Calculated properties

## SiF4* on Si-terminated PtSi(011) (setting with b < a < c)
detailed balance with unit sticking on optB88-vdW//rev-vdW-DF2 results
remark: the same calculation in rev-vdW-DF2 missed its lab check on binding energies
log10 k_des (s⁻¹) at 200 °C: 12.1
log10 k_des (s⁻¹) at 300 °C: 12.5
log10 k_des (s⁻¹) at 400 °C: 12.7

## adsorbed H2O on Si-terminated CoSi2(111)
detailed balance with unit sticking on optB88-vdW//rev-vdW-DF2 results
remark: the same calculation in rev-vdW-DF2 missed its lab check on binding energies
log10 k_des (s⁻¹) at 200 °C: 12.3
log10 k_des (s⁻¹) at 300 °C: 12.7
log10 k_des (s⁻¹) at 400 °C: 12.9

## atomic F adsorbed on Ni/Si-terminated NiSi(010) (axes b < a < c)
detailed balance with unit sticking on r2SCAN+rVV10//rev-vdW-DF2 results
remark: the same calculation in rev-vdW-DF2 missed its lab check on binding energies
log10 k_des (s⁻¹) at 200 °C: -43.0
log10 k_des (s⁻¹) at 300 °C: -33.0
log10 k_des (s⁻¹) at 400 °C: -25.9

## SiBr2Cl2 adsorbate on the Si termination of HfSi(210) (axis convention b < c < a)
detailed balance with unit sticking on rev-vdW-DF2 results
remark: this method missed its lab check on binding energies
log10 k_des (s⁻¹) at 200 °C: 8.6
log10 k_des (s⁻¹) at 300 °C: 9.9
log10 k_des (s⁻¹) at 400 °C: 10.8

## SiBr3N(CH3)2 adsorbate on the Si termination of TiSi(210) (axis convention b < c < a)
detailed balance with unit sticking on optB88-vdW//rev-vdW-DF2 results
remark: the same calculation in rev-vdW-DF2 missed its lab check on binding energies
log10 k_des (s⁻¹) at 200 °C: 6.2
log10 k_des (s⁻¹) at 300 °C: 8.2
log10 k_des (s⁻¹) at 400 °C: 9.5

## CH3C(CH2)CH3 adsorbed on Si-terminated Mo5Si3(110)
detailed balance with unit sticking on rev-vdW-DF2 results
remark: this method missed its lab check on binding energies
log10 k_des (s⁻¹) at 200 °C: 4.0
log10 k_des (s⁻¹) at 300 °C: 6.3
log10 k_des (s⁻¹) at 400 °C: 8.0

## CH3CCH adsorbed on the Al/Rh termination of RhAl(110)
detailed balance with unit sticking on rev-vdW-DF2 results
remark: this method missed its lab check on binding energies
log10 k_des (s⁻¹) at 200 °C: -6.6
log10 k_des (s⁻¹) at 300 °C: -2.4
log10 k_des (s⁻¹) at 400 °C: 0.5

## HfCl4 adsorbed on the Hf/N termination of HfN(100)
detailed balance with unit sticking on rev-vdW-DF2 results
remark: this method missed its lab check on binding energies; the program warned about an electronic state
log10 k_des (s⁻¹) at 200 °C: -27.5
log10 k_des (s⁻¹) at 300 °C: -19.6
log10 k_des (s⁻¹) at 400 °C: -14.1

## Al(CH3CH(CH2)CH3)Cl2* on Al-terminated Al3Ta(110)
detailed balance with unit sticking on r2SCAN+rVV10//rev-vdW-DF2 results
remark: the same calculation in rev-vdW-DF2 missed its lab check on binding energies
log10 k_des (s⁻¹) at 200 °C: -5.4
log10 k_des (s⁻¹) at 300 °C: -1.3
log10 k_des (s⁻¹) at 400 °C: 1.5

## SiF4 on Mo(321)
detailed balance with unit sticking on r2SCAN+rVV10//rev-vdW-DF2 results
remark: the same calculation in rev-vdW-DF2 missed its lab check on binding energies
log10 k_des (s⁻¹) at 200 °C: 10.7
log10 k_des (s⁻¹) at 300 °C: 11.3
log10 k_des (s⁻¹) at 400 °C: 11.7

## Al(CH3)2Cl adsorbed on the Al/Sc termination of Al3Sc(111)
detailed balance with unit sticking on r2SCAN+rVV10//rev-vdW-DF2 results
remark: the same calculation in rev-vdW-DF2 missed its lab check on binding energies; some starts fell apart, so it may be short-lived
log10 k_des (s⁻¹) at 200 °C: 2.1
log10 k_des (s⁻¹) at 300 °C: 4.7
log10 k_des (s⁻¹) at 400 °C: 6.5

## Al(CH3)ClI adsorbate on Al-terminated γ-TiAl (110)
detailed balance with unit sticking on optB88-vdW//rev-vdW-DF2 results
remark: the same calculation in rev-vdW-DF2 missed its lab check on binding energies; some starts fell apart, so it may be short-lived
log10 k_des (s⁻¹) at 200 °C: -1.0
log10 k_des (s⁻¹) at 300 °C: 2.2
log10 k_des (s⁻¹) at 400 °C: 4.4

## SiCl3CH3 on W(110)
detailed balance with unit sticking on rev-vdW-DF2 results
remark: this method missed its lab check on binding energies
log10 k_des (s⁻¹) at 200 °C: 10.0
log10 k_des (s⁻¹) at 300 °C: 11.0
log10 k_des (s⁻¹) at 400 °C: 11.7

## SiCl2I2 bound to the silicon-terminated (10-11) face of hexagonal-phase MoSi2
detailed balance with unit sticking on rev-vdW-DF2 results
remark: this method missed its lab check on binding energies
log10 k_des (s⁻¹) at 200 °C: 11.1
log10 k_des (s⁻¹) at 300 °C: 12.1
log10 k_des (s⁻¹) at 400 °C: 12.7

## cyclo[CH(CH2CH3)CH2CH2CH2CH2] adsorbed on Ni-terminated δ-Ni2Si(100) (axes b < a < c)
detailed balance with unit sticking on rev-vdW-DF2 results
remark: this method missed its lab check on binding energies
log10 k_des (s⁻¹) at 200 °C: 7.7
log10 k_des (s⁻¹) at 300 °C: 9.3
log10 k_des (s⁻¹) at 400 °C: 10.4

## CF2CCHC(CF2)OH adsorbed on θ-CuAl2(001) with Al termination
detailed balance with unit sticking on rev-vdW-DF2 results
remark: this method missed its lab check on binding energies; some starts fell apart, so it may be short-lived
log10 k_des (s⁻¹) at 200 °C: -14.6
log10 k_des (s⁻¹) at 300 °C: -8.5
log10 k_des (s⁻¹) at 400 °C: -4.3

## N(CH3)3 on Ru(0001)
detailed balance with unit sticking on r2SCAN+rVV10//rev-vdW-DF2 results
remark: the same calculation in rev-vdW-DF2 missed its lab check on binding energies
log10 k_des (s⁻¹) at 200 °C: 1.1
log10 k_des (s⁻¹) at 300 °C: 3.9
log10 k_des (s⁻¹) at 400 °C: 5.7

## adsorbed SiH3CH3 on Si-terminated Mo3Si(110)
detailed balance with unit sticking on r2SCAN+rVV10//rev-vdW-DF2 results
remark: the same calculation in rev-vdW-DF2 missed its lab check on binding energies
log10 k_des (s⁻¹) at 200 °C: 0.7
log10 k_des (s⁻¹) at 300 °C: 3.5
log10 k_des (s⁻¹) at 400 °C: 5.4

## TiBr3 adsorbed on Al-terminated Al3Ti(110)
detailed balance with unit sticking on rev-vdW-DF2 results
remark: this method missed its lab check on binding energies; the program warned about an electronic state
log10 k_des (s⁻¹) at 200 °C: -10.7
log10 k_des (s⁻¹) at 300 °C: -5.8
log10 k_des (s⁻¹) at 400 °C: -2.3

## cyclo[CH(SiI3)CHCHCHCH] adsorbed on Si-terminated C54-TiSi2(111)
detailed balance with unit sticking on optB88-vdW//rev-vdW-DF2 results
remark: the same calculation in rev-vdW-DF2 missed its lab check on binding energies
log10 k_des (s⁻¹) at 200 °C: 8.4
log10 k_des (s⁻¹) at 300 °C: 10.4
log10 k_des (s⁻¹) at 400 °C: 11.7

## AlF on Rh(211)
detailed balance with unit sticking on RPBE//rev-vdW-DF2 results
remark: the same calculation in rev-vdW-DF2 missed its lab check on binding energies
log10 k_des (s⁻¹) at 200 °C: -19.6
log10 k_des (s⁻¹) at 300 °C: -13.5
log10 k_des (s⁻¹) at 400 °C: -9.2

## HCHO adsorbed on Si-terminated IrSi(011) (axes b < a < c)
detailed balance with unit sticking on optB88-vdW//rev-vdW-DF2 results
remark: the same calculation in rev-vdW-DF2 missed its lab check on binding energies
log10 k_des (s⁻¹) at 200 °C: -0.6
log10 k_des (s⁻¹) at 300 °C: 2.5
log10 k_des (s⁻¹) at 400 °C: 4.6

## I2 on MnP-type RhSi(011), Si-terminated, in the b < a < c axis setting
detailed balance with unit sticking on r2SCAN+rVV10//rev-vdW-DF2 results
remark: the same calculation in rev-vdW-DF2 missed its lab check on binding energies; some starts fell apart, so it may be short-lived
log10 k_des (s⁻¹) at 200 °C: 2.8
log10 k_des (s⁻¹) at 300 °C: 4.9
log10 k_des (s⁻¹) at 400 °C: 6.4

## cyclo[CH2CH2CH2CH2CH2] adsorbed on N-terminated ε-TaN(10-11)
detailed balance with unit sticking on rev-vdW-DF2 results
remark: this method missed its lab check on binding energies
log10 k_des (s⁻¹) at 200 °C: 8.7
log10 k_des (s⁻¹) at 300 °C: 10.0
log10 k_des (s⁻¹) at 400 °C: 10.9

## CH3NC(CH3)NCH2 adsorbed on Ru/Si-terminated CsCl-type RuSi(110)
detailed balance with unit sticking on rev-vdW-DF2 results
remark: this method missed its lab check on binding energies
log10 k_des (s⁻¹) at 200 °C: -5.1
log10 k_des (s⁻¹) at 300 °C: -0.9
log10 k_des (s⁻¹) at 400 °C: 2.1

## adsorbed NO on Si-terminated NbSi2(10-12)
detailed balance with unit sticking on r2SCAN+rVV10//rev-vdW-DF2 results
remark: the same calculation in rev-vdW-DF2 missed its lab check on binding energies; the surface itself rearranges; some starts fell apart, so it may be short-lived
log10 k_des (s⁻¹) at 200 °C: -12.4
log10 k_des (s⁻¹) at 300 °C: -7.2
log10 k_des (s⁻¹) at 400 °C: -3.7

## MoH2Cp2 adsorbed on Mo/N-terminated β-Mo2N(001)
detailed balance with unit sticking on optB88-vdW//rev-vdW-DF2 results
remark: the same calculation in rev-vdW-DF2 missed its lab check on binding energies
log10 k_des (s⁻¹) at 200 °C: -23.0
log10 k_des (s⁻¹) at 300 °C: -15.7
log10 k_des (s⁻¹) at 400 °C: -10.7

## Al(N(CH3)2)Cl2 adsorbed on Al/Co-terminated CoAl(110)
detailed balance with unit sticking on r2SCAN+rVV10//rev-vdW-DF2 results
remark: the same calculation in rev-vdW-DF2 missed its lab check on binding energies; some starts fell apart, so it may be short-lived; the slab's lower magnetic state isn't used
log10 k_des (s⁻¹) at 200 °C: -8.0
log10 k_des (s⁻¹) at 300 °C: -3.5
log10 k_des (s⁻¹) at 400 °C: -0.3

## Al(acac)Cl2 adsorbed on Al/Ir-terminated IrAl(110), acac: acetylacetonate
detailed balance with unit sticking on optB88-vdW//rev-vdW-DF2 results
remark: the same calculation in rev-vdW-DF2 missed its lab check on binding energies; some starts fell apart, so it may be short-lived
log10 k_des (s⁻¹) at 200 °C: 2.1
log10 k_des (s⁻¹) at 300 °C: 5.4
log10 k_des (s⁻¹) at 400 °C: 7.6

## NH3 on Ir(111)
detailed balance with unit sticking on RPBE//rev-vdW-DF2 results
remark: the same calculation in rev-vdW-DF2 missed its lab check on binding energies
log10 k_des (s⁻¹) at 200 °C: 8.8
log10 k_des (s⁻¹) at 300 °C: 9.9
log10 k_des (s⁻¹) at 400 °C: 10.7

## adsorbed NH3 on Si-terminated NiSi2(111)
detailed balance with unit sticking on rev-vdW-DF2 results
remark: this method missed its lab check on binding energies
log10 k_des (s⁻¹) at 200 °C: 8.1
log10 k_des (s⁻¹) at 300 °C: 9.3
log10 k_des (s⁻¹) at 400 °C: 10.1

## AlHI2 adsorbed on the Al/Ni termination of NiAl(110)
detailed balance with unit sticking on r2SCAN+rVV10//rev-vdW-DF2 results
remark: the same calculation in rev-vdW-DF2 missed its lab check on binding energies
log10 k_des (s⁻¹) at 200 °C: -8.5
log10 k_des (s⁻¹) at 300 °C: -4.1
log10 k_des (s⁻¹) at 400 °C: -1.0